| compound | system | theory | remark | result |
|---|---|---|---|---|
| pristine Ru(0001) | reaction C7H15F3NSi* → CH2* + C6H13F3NSi* at a full inhibitor layer of (dimethylamino)dimethyl(3,3,3-trifluoropropyl)silane (bound by SiMe2(C2H4CF3)(NMe2) → SiC7H15NF3* + ½ H2; 1.9 per nm²), 1.57 nm² cell | optB88-vdW//r²SCAN+rVV10 | r2SCAN+rVV10 missed its lab check on layers' densities and losses; the products may lie far above their lowest places | ΔE_rxn to the adsorbed products -0.14 eV |
| rutile SnO2(110) with 4.7 nm⁻² terminal OH and 4.7 nm⁻² bridging OH | reaction Ru(tmm)(CO)3 → Ru(tmm)(CO)2* + CO (Ru(tmm)(CO)3 = tricarbonyl(trimethylenemethane)ruthenium) at a full inhibitor layer of (dimethylamino)trimethylsilane (bound by SiMe3(NMe2) + H* → SiC3H9* + C2H7N; 2.3 per nm²), less one molecule per cell,, 1.29 nm² cell | optB88-vdW//r²SCAN+rVV10 | not checked against measurements; sensitive to the slab's thickness | ΔEr for forming the adsorbed products from the non-interacting reactants 0.55 eV; overall reaction energy, separated reactants to separated products 0.69 eV |
| disordered RuO2 layer on Ru(0001), with 3.8 OH per nm² (a model of ruthenium's native oxide) | reaction hexyne → C6H10* (in which its C bonds to the surface's O; hexyne = 3-hexyne), 1.57 nm² cell | r²SCAN+rVV10 | not checked against measurements; one patch of a glass that a learned potential made | ΔEr for forming the adsorbed products from the non-interacting reactants, with the surface annealed -3.35 eV |
| amorphous SiO2 with 4.1 OH per nm² | reaction O-H* + MoCl5 → O-MoCl4* + HCl at a full inhibitor layer of benzoic acid (bound by PhCOOH + OH* → C7H5O2* + H2O; 3.4 per nm²), 1.45 nm² cell | rev-vdW-DF2//r²SCAN+rVV10 | not checked against measurements; one patch of a glass that a learned potential made; the slab has a lower form | ΔEr for forming the adsorbed products from the non-interacting reactants 0.62 eV; overall reaction energy, separated reactants to separated products 0.98 eV |
| aminated m-HfO2(001) with 3.8 bridging NH2/nm² and 3.8 bridging OH/nm² | reaction N-H* + MoCl5 → N-MoCl4* + HCl, 1.06 nm² cell | rev-vdW-DF2//r²SCAN+rVV10 | not checked against measurements; other bonds change too; the slab has a lower form | ΔEr for forming the adsorbed products from the non-interacting reactants -1.95 eV; overall reaction energy, separated reactants to separated products -1.44 eV; reaction energy for desorption of the gaseous product 0.51 eV |
| bare TiN(100) surface | reaction MoO2Cl2 → MoO2Cl* + Cl* at a full inhibitor layer of 1,2-ethanedithiol (bound by ethanedithiol → C2H5S2* + ½ H2; 3.4 per nm²), less one molecule per cell,, 1.78 nm² cell | optB88-vdW//r²SCAN+rVV10 | not checked against measurements; other bonds change too; the reference layer relaxed to a lower form | ΔEr for forming the adsorbed products from the non-interacting reactants -3.34 eV |
| amorphous InGaZnO4 with 6.9 OH per 100 Å² of surface | reaction MoF6 → MoF5* + F* (with one of the surface's O pulled off it and onto the Mo), 1.16 nm² cell | HSE06-D3(BJ)//r²SCAN+rVV10 | not checked against measurements; one patch of a glass that a learned potential made; other bonds change too; the slab has a lower form | ΔEr for forming the adsorbed products from the non-interacting reactants -2.48 eV |
| pristine Pt(111) | reaction MoO2(acac)2 → MoO2(acac)* + acac* (MoO2(acac)2 = bis(acetylacetonato)dioxomolybdenum), 1.67 nm² cell | r²SCAN+rVV10 | not checked against measurements; a structure isn't fully relaxed; its electronic state is in doubt | ΔEr for forming the adsorbed products from the non-interacting reactants -2.32 eV |
| bare C54-TiSi2(001) | reaction C4H10O3P* + H2O → BuPO3H2 + OH* at a full inhibitor layer of butylphosphonic acid (bound by BuPO3H2 → PC4H10O3* + H*; 3.8 per nm²), 1.57 nm² cell | optB88-vdW//r²SCAN+rVV10 | r2SCAN+rVV10 missed its lab check on layers' densities and losses; the slab has a lower form | ΔEr for forming the adsorbed products from the non-interacting reactants -0.06 eV; overall reaction energy, separated reactants to separated products 2.93 eV; reaction energy for desorption of the gaseous product 2.99 eV |
| pristine W(110) | reaction C8H20NSi* → CH2* + C7H18NSi* at a full inhibitor layer of butyl(dimethylamino)dimethylsilane (bound by SiMe2(nBu)(NMe2) → SiC8H20N* + ½ H2; 2.0 per nm²), 1.48 nm² cell | RPBE//r²SCAN+rVV10 | r2SCAN+rVV10 missed its lab check on layers' densities and losses; the products may lie far above their lowest places | ΔE_rxn to the adsorbed products -0.83 eV |
| uncovered cubic TaN(100) in a distorted form | reaction Ru(chd)(CO)3 → Ru(chd)(CO)2* + CO* (Ru(chd)(CO)3 = tricarbonyl(1,3-cyclohexadiene)ruthenium), 1.54 nm² cell | RPBE//r²SCAN+rVV10 | not checked against measurements; a structure isn't fully relaxed; its electronic state is in doubt; the ideal slab's distortion is peculiar to this cell | ΔEr for forming the adsorbed products from the non-interacting reactants, with the surface annealed -0.37 eV |
| Si0.5Ge0.5(100)-(2×1), with one H on each dimer atom | reaction Ge-H* + Ru(EtCp)2 → Ge-Ru(EtCp)* + EtCpH (Ru(EtCp)2 = bis(ethylcyclopentadienyl)ruthenium), 1.22 nm² cell | r²SCAN+rVV10 | not checked against measurements; one random arrangement of the alloy | ΔEr for forming the adsorbed products from the non-interacting reactants 0.37 eV; overall reaction energy, separated reactants to separated products 1.80 eV; ΔE, separated reactants → separated products, annealed surface 1.69 eV; reaction energy for desorption of the gaseous product 1.43 eV |
| Si(100)-(2×1) surface with one NH2 and one H per dimer and all NH2 groups aligned on one side of the row | reaction N-H* + Hf(MeCp)2Me(OMe) → N-Hf(MeCp)2Me* + MeOH (Hf(MeCp)2Me(OMe) = methoxo(methyl)bis(methylcyclopentadienyl)hafnium), 1.18 nm² cell | optB88-vdW//r²SCAN+rVV10 | not checked against measurements | ΔEr for forming the adsorbed products from the non-interacting reactants -0.29 eV; overall reaction energy, separated reactants to separated products 0.23 eV; ΔE, separated reactants → separated products, annealed surface 0.00 eV; reaction energy for desorption of the gaseous product 0.52 eV |
| pristine Co(0001) | reaction Hf(MeCp)2Me2 → Hf(MeCp)2Me* + Me* (Hf(MeCp)2Me2 = dimethylbis(methylcyclopentadienyl)hafnium), 1.47 nm² cell | optB88-vdW//r²SCAN+rVV10 | not checked against measurements | ΔEr for forming the adsorbed products from the non-interacting reactants, with the surface annealed -1.67 eV |
| pristine Cu(111) | reaction CoCp(CO)2 → Co(C5H5)(CO)* + CO* (CoCp(CO)2 = dicarbonyl(cyclopentadienyl)cobalt) at a full inhibitor layer of aniline (bound by aniline → C6H6N* + ½ H2; 5.4 per nm²), less one molecule per cell,, 1.48 nm² cell | rev-vdW-DF2//r²SCAN+rVV10 | not checked against measurements | ΔEr for forming the adsorbed products from the non-interacting reactants 1.75 eV |
| clean (010) surface of orthorhombic NiSi (Pnma, b < a and b < c) | reaction HfCp(NMe2)3 → C11H22HfN3* + H* (by C-H scission; HfCp(NMe2)3 = (cyclopentadienyl)tris(dimethylamido)hafnium), 1.13 nm² cell | rev-vdW-DF2//r²SCAN+rVV10 | not checked against measurements; the slab has a lower form | ΔEr for forming the adsorbed products from the non-interacting reactants -1.09 eV |
| amorphous Al2O3 with 7.2 OH per 100 Å² of surface | reaction MoCl5 → MoCl4* + Cl* at a full inhibitor layer of (dimethylamino)dimethyl(3,3,3-trifluoropropyl)silane (bound by SiMe2(C2H4CF3)(NMe2) + H* → SiC5H10F3* + C2H7N; 1.8 per nm²), 1.11 nm² cell | rev-vdW-DF2//r²SCAN+rVV10 | not checked against measurements; a product has no bond to the surface, and might desorb; a surface atom is drawn up, over an unknown barrier; one patch of a glass that a learned potential made; other bonds change too; the slab has a lower form | ΔEr for forming the adsorbed products from the non-interacting reactants -1.28 eV |
| hydroxylated hexagonal La2O3(0001), with 10.0 OH per nm² | reaction [C4H9S]* + MoCl5 → Cl* + [C4H9S]MoCl4 at a full inhibitor layer of butanethiol (bound by BuSH + OH* → C4H9S* + H2O; 5.8 per nm²), less one molecule per cell,, 1.20 nm² cell | r²SCAN+rVV10 | not checked against measurements; in the adsorbed product the ligand only bridges to the surface; other bonds change too; the slab has a lower form; the surface has many forms, and lower ones may exist | ΔEr for forming the adsorbed products from the non-interacting reactants -1.29 eV |
| 0.50 ML O/Mo(110) in the (2×1) phase (3-fold hollow sites) | reaction HfCp(NMe2)3 → Hf(NMe2)3* + C5H5* (HfCp(NMe2)3 = (cyclopentadienyl)tris(dimethylamido)hafnium), 1.12 nm² cell | optB88-vdW//r²SCAN+rVV10 | not checked against measurements | ΔEr for forming the adsorbed products from the non-interacting reactants, with the surface annealed -2.21 eV |
| Ge(100)-(2×1) with two H per dimer, one on each dimer atom | reaction PH2(tBu) → PH2* + tBu* (PH2(tBu) = (tert-butyl)phosphine), 1.28 nm² cell | optB88-vdW//r²SCAN+rVV10 | not checked against measurements | ΔEr for forming the adsorbed products from the non-interacting reactants 0.87 eV |
| β-Si3N4(0001) terminated with 6.0 Cl/nm² and 6.0 NH/nm² | reaction MoF6 → MoF5(Cl)* + F* (in which the surface's Si-Cl bond parts, with what it took from the surface in brackets), 1.50 nm² cell | r²SCAN+rVV10 | not checked against measurements; a product has no bond to the surface, and might desorb | ΔEr for forming the adsorbed products from the non-interacting reactants -0.72 eV |
| amorphous MoO3 with 4.1 OH/nm² (model of the native oxide on Mo) | reaction RuCp2 → Ru(C5H5)* + C5H5* (RuCp2 = bis(cyclopentadienyl)ruthenium), 1.46 nm² cell | HSE06-D3(BJ)//r²SCAN+rVV10 | not checked against measurements; its electronic state is in doubt; one patch of a glass that a learned potential made | ΔEr for forming the adsorbed products from the non-interacting reactants 2.00 eV |
| Cu2O(100) with 5.6 bridging OH per nm² (a model of copper's native oxide), carrying the product of Mo(cht)(CO)3 → Mo(cht)(CO)2* + CO | reaction Mo(cht)(CO)2* + H2 → Mo(cht)(CO)(H2)* + CO, 1.43 nm² cell | HSE06-D3(BJ)//r²SCAN+rVV10 | not checked against measurements | ΔEr for forming the adsorbed products from the non-interacting reactants 1.16 eV; overall reaction energy, separated reactants to separated products 1.32 eV; reaction energy for desorption of the gaseous product 0.17 eV |
| amorphous Ta2O5 with 4.7 OH per 100 Å² of surface | reaction O-H* + Mo(MeCp)(CO)2(NO) → O-Mo(CO)2(NO)* + MeCpH (Mo(MeCp)(CO)2(NO) = dicarbonyl(methylcyclopentadienyl)(nitrosyl)molybdenum), 1.27 nm² cell | optB88-vdW//r²SCAN+rVV10 | not checked against measurements; one patch of a glass that a learned potential made; the slab has a lower form | overall reaction energy, separated reactants to separated products -0.48 eV; ΔE, separated reactants → separated products, annealed surface -0.75 eV |